r²SCAN gives Au5MgCa in I-4m2, no. 119 a ⟨V_Bader⟩(Ca) of 13.4 Å^3, a ⟨V_Bader⟩(Mg) of 5.7 Å^3 and a ⟨V_Bader⟩(Au) of 23.4 Å^3. r²SCAN predicts that barium uranate (BaUO4) in Pbcm, no. 57 has a ⟨V_Bader⟩(Ba) of 23.6 Å^3, a ⟨V_Bader⟩(U) of 14.5 Å^3 and a ⟨V_Bader⟩(O) of 14.8 Å^3. r2SCAN+rVV10 predicts that BiCa3P in C2/c, no. 15 has a ⟨V_Bader⟩(Ca) of 16.3 Å^3, a ⟨V_Bader⟩(Bi) of 65.9 Å^3 and a ⟨V_Bader⟩(P) of 41.5 Å^3. r2SCAN+rVV10 predicts that KCsSiSe3 in C2/m, no. 12 has a ⟨V_Bader⟩(Cs) of 39.0 Å^3, a ⟨V_Bader⟩(K) of 22.9 Å^3, a ⟨V_Bader⟩(Si) of 8.7 Å^3 and a ⟨V_Bader⟩(Se) of 42.5 Å^3. r²SCAN predicts that Au3SrBa5 in P2/m, no. 10 has a ⟨V_Bader⟩(Ba) of 44.0 Å^3, a ⟨V_Bader⟩(Sr) of 38.2 Å^3 and a ⟨V_Bader⟩(Au) of 57.9 Å^3. r²SCAN gives MnYC2 in P63/mmc, no. 194 a ⟨V_Bader⟩(Y) of 13.7 Å^3, a ⟨V_Bader⟩(Mn) of 11.2 Å^3 and a ⟨V_Bader⟩(C) of 12.3 Å^3. r²SCAN predicts that Cd3Tb in P63/mmc, no. 194 has a ⟨V_Bader⟩(Tb) of 19.0 Å^3 and a ⟨V_Bader⟩(Cd) of 24.6 Å^3. r2SCAN+U predicts that Li6FeO4 in P42/nmc has a ⟨V_Bader⟩(Li) of 2.9 Å^3, a ⟨V_Bader⟩(Fe) of 12.5 Å^3 and a ⟨V_Bader⟩(O) of 17.3 Å^3.